- BaPt₂Zn₄ [P4₂/mnm], Pt-site Pd (PdPt), 1 out of 8: LDA (remark: doubtful: it includes the strain energy of another functional's geometry) substitutional energy 0.23 eV
- ScIn₃S₆ [P2₁/m], Sc-site Sn (SnSc), 1 out of 4: AM05 (remark: doubtful: it includes the strain energy of another functional's geometry) substitutional energy 4.23 eV
- TaNi₁₄Ga [P4/mmm], Ni-site Fe (FeNi) (site 1 of 5), 1 out of 28: PBEsol substitutional energy -0.52 eV
- Na2ThF6 [P321], O substituting for F (3-fold site), 1 in 18: rMS-RPBEl (remark: doubtful: it includes the strain energy of another functional's geometry) substitutional energy 3.65 eV